1. K2Cu2ThSe4 (C2/m): r2SCAN+rVV10 splitting of the top two valence bands 0.32 eV
2. Cs₃PO₃F₂ (Fmm2): r2SCAN splitting of the top two valence bands 0.04 eV
3. KLiCeBr₆ (P3̄1c): r2SCAN+rVV10 splitting of the top two valence bands 0.00 eV
4. SrPdF₄ (I4/mcm): r2SCAN splitting of the top two valence bands 0.00 eV
5. LiBa2CuAs2 (P-6m2): r2SCAN+rVV10 splitting of the top two valence bands 0.00 eV
6. SrPd2S4 (P21/m): r2SCAN splitting of the top two valence bands 0.00 eV
7. Nb3PoBr7 (P3m1): r2SCAN+rVV10 splitting of the top two valence bands 0.00 eV
8. Sm₃Si₆N₁₁ (P4bm): r2SCAN splitting of the top two valence bands 0.13 eV
9. C₁₃H₉IN₂O₂ (P1̄): r2SCAN+rVV10 splitting of the top two valence bands 0.00 eV
10. Fr₂PdC₂ (P3̄m1): r2SCAN splitting of the top two valence bands 0.00 eV
11. C8H10N4 (P21/c): r2SCAN+rVV10 splitting of the top two valence bands 0.00 eV
12. CaBiGaO₄ (Cmcm): r2SCAN splitting of the top two valence bands 0.00 eV
13. Ca2ScVO6 (P21/c): r2SCAN splitting of the top two valence bands 0.00 eV
14. Li₂Nb₂SeS₃ (P3m1): r2SCAN splitting of the top two valence bands 0.60 eV
15. Rb₂ZnSnBr₆ (R3̄): r2SCAN+rVV10 splitting of the top two valence bands 1.19 eV
16. GeSeBr₂ (Pnna): r2SCAN+rVV10 splitting of the top two valence bands 0.00 eV
17. Na3PaSn2Se6 (C2/m): r2SCAN+rVV10 splitting of the top two valence bands 0.44 eV
18. Ca₄Si₂O₇F₂ (P2₁/c): r2SCAN splitting of the top two valence bands 0.00 eV
19. NaScSiS₄ (P2₁/m): r2SCAN splitting of the top two valence bands 0.13 eV
20. CaLaON (P4/mmm): r2SCAN splitting of the top two valence bands 0.00 eV
21. KNaGeF₆ (Pnma): r2SCAN splitting of the top two valence bands 0.00 eV
22. Ag2ZnSiTe4 (I-4): r2SCAN+rVV10 splitting of the top two valence bands 0.10 eV
23. CaGeSe₂ (Pm): r2SCAN+rVV10 splitting of the top two valence bands 1.92 eV
24. La3Ta2O2N5 (I4/mmm): r2SCAN splitting of the top two valence bands 0.00 eV
25. MgAl2O4 (R3m): r2SCAN splitting of the top two valence bands 0.00 eV
26. Lu₂MoO₆ (I4̄2m): r2SCAN splitting of the top two valence bands 0.00 eV
27. C23H28N2O5 (C2): r2SCAN+rVV10 splitting of the top two valence bands 0.20 eV
28. alpha-phosphorus(V) nitride (C2/c): r2SCAN splitting of the top two valence bands 0.33 eV
29. Na₂TmYTe₄ (P2/m): r2SCAN+rVV10 splitting of the top two valence bands 0.00 eV
30. Na₂NbSe₃ (P1̄): r2SCAN splitting of the top two valence bands 0.36 eV
31. Cd₅TeS₄ (I4̄m2): r2SCAN+rVV10 splitting of the top two valence bands 0.00 eV
32. Li₂HgO₂ (I4/mmm): r2SCAN splitting of the top two valence bands 0.00 eV